Computed values

formula; space group; system; theory; Ni–C distance to the 4 nearest C neighbors [Å]; radial force constant kr between Ni and each of its 4 nearest C neighbours [eV/Å²]; Ni–Si distance to the 6 nearest Si neighbors [Å]; radial force constant kr between Ni and each of its 6 nearest Si neighbours [eV/Å²]
3C-SiC; F-43m; interstitial Ni, neutral; HSE06; 1.98; 9.9; 2.25; 4.6